## MgZnSi2N4 (space group P2/m)
SevenNet-l3i5 (machine-learned potential) results
energy of mixing from ZnSiN2 and MgSiN2 in the R-3m structure: -13.38 meV/atom